| Crystal | Case | Method | Remark | Result |
|---|---|---|---|---|
| CH3CHCH* on Si-terminated PtSi(011) (setting with b < a < c) | - | rev-vdW-DF2 | - | closest C(ads)–Si(surf) contact 1.85 Å; intramolecular C–H bond length of the adsorbed species 1.10 Å; r_max(C–C), adsorbate-internal bonds 1.49 Å |
| ring-closed CH(SiH3)CHCHCHCH adsorbed on the silicon-terminated (111) face of NiSi2 | - | rev-vdW-DF2 | - | closest C(ads)–Si(surf) contact 2.02 Å; intramolecular Si–H bond length of the adsorbed species 1.49 Å; intramolecular Si–C bond length of the adsorbed species 1.90 Å; r_max(C–C), adsorbate-internal bonds 1.55 Å |
| CH3C adsorbed on Si-terminated C49-TiSi2(021) (axes a < c < b) | - | rev-vdW-DF2 | - | closest C(ads)–Si(surf) contact 1.85 Å; closest C(ads)–Ti(surf) contact 2.43 Å; C-C bond length of the adsorbed species 1.55 Å; intramolecular C–H bond length of the adsorbed species 1.10 Å |
| cyclo[CH2CH2CH2CH2CH2CH](ads) on Si-terminated MoSi2(10-11) (hexagonal phase) | - | rev-vdW-DF2 | - | closest C(ads)–Si(surf) contact 1.94 Å; r_max(C–C), adsorbate-internal bonds 1.54 Å |
| SiOC(CH3)(CHC(CH3)(O)) adsorbed on Ni/Si-terminated NiSi(111) | - | rev-vdW-DF2 | the surface itself rearranges | closest C(ads)–Si(surf) contact 1.98 Å; closest O(ads)–Si(surf) contact 1.68 Å; nearest-neighbor distance from adsorbate Si to surface Si 2.31 Å; closest Si(ads)–Ni(surf) contact 2.52 Å; r_max(C–C), adsorbate-internal bonds 1.52 Å; longest C–O bond in the adsorbed species 1.46 Å |
| CH2 on Si-terminated Mo3Si(110) | - | rev-vdW-DF2 | - | closest C(ads)–Si(surf) contact 1.88 Å; closest C(ads)–Mo(surf) contact 2.21 Å; intramolecular C–H bond length of the adsorbed species 1.10 Å |
| CH3/CoSi2(111), clean surface, Si-Co-Si trilayer termination | adsorbed without dissociation, 0.91/nm² | r2SCAN+rVV10 | - | shortest bond length between an C atom of the adsorbate and an Si atom of the surface 1.89 Å; largest adsorption-induced change in C-H bond length 0.014 Å |
| Co/Si-terminated CoSi(100) with adsorbed CH3CH(CH3)NC(CH3)NC(CH)CH3 | - | rev-vdW-DF2 | - | closest C(ads)–Si(surf) contact 1.87 Å; closest C(ads)–Co(surf) contact 2.02 Å; closest N(ads)–Si(surf) contact 1.96 Å; closest N(ads)–Co(surf) contact 1.97 Å; r_max(C–C), adsorbate-internal bonds 1.53 Å; longest C–N bond in the adsorbed species 1.52 Å |
| cyclo[C(CH)CCCHCH] on Si-terminated IrSi(011) (axes b < a < c) | - | rev-vdW-DF2 | - | closest C(ads)–Si(surf) contact 1.87 Å; closest C(ads)–Ir(surf) contact 2.04 Å; longest C–H bond in the adsorbed species 1.10 Å; r_max(C–C), adsorbate-internal bonds 1.48 Å |
| CH3CH2CH2 on Si-terminated tetragonal WSi2(112) | - | rev-vdW-DF2 | - | closest C(ads)–Si(surf) contact 1.92 Å; C-C bond length of the adsorbed species 1.53 Å |